DFT results

- triclinic VS2Br2 (P-1): r2SCAN+rVV10 largest spin magnetic moment in an atom-centered sphere 1.07 μ_B
- tetragonal TbCoC (P4_2/mmc): DFT-r2SCAN stiffness matrix element C11 335 GPa, stiffness matrix element C12 41.2 GPa, stiffness matrix element C13 69.0 GPa, stiffness matrix element C33 219 GPa, stiffness matrix element C44 50.5 GPa, stiffness matrix element C66 35.5 GPa